First-principles data

HSE06 on r²SCAN+rVV10 geometries gives a free-standing (112) film of 8 cation layers cut from anatase (I41/amd) TiO2 (bare) (remark: this method missed its lab check; the k-mesh can miss a band edge) a bulk-referenced ionization potential (average of the two surfaces) of 8.93 eV.
ωB97M-V//r²SCAN+rVV10 gives tricarbonyl(1,3-cyclohexadiene)ruthenium adsorbed on a full inhibitor layer of (dimethylamino)trimethylsilane (bound by SiMe3(NMe2) + H* → SiC3H9* + C2H7N; 0.7 per nm²) on methylated amorphous SiO2 (a model of SiOCH), with 2.8 Si-CH3 and 1.4 OH per nm² (1.45 nm² cell) (remark: not checked against measurements; one patch of a glass that a learned potential made; the slab may have a lower form) a molecular E_ads, negative for exothermic adsorption of -0.70 eV.